Sc8As4Se3 in C2/m, no. 12 / r²SCAN+rVV10 / average volume per atom 21.1 Å³ per atom